Calculated properties

PBEsol+DMFT gives BaRh2Sn (R-3m, #166) a largest lasting moment of a d shell in the paramagnet of 0.075 μB, a largest instantaneous moment of a d shell of 1.105 μB and a mass enhancement of the quasiparticles of 1.159.

HSE06 hybrid DFT predicts that Ni4InSb (C2/m, #12) has a density of states within about 0.2 eV of the Fermi level of 0.364 states/eV per atom.